First-principles data

amorphous Co71B21Sc8 | r2SCAN meta-GGA (remark: a learned potential made the glass; the density missed its lab check) | mean coordination by solid-angle shells 11.965 | mean bond length by solid-angle shells 2.453 Å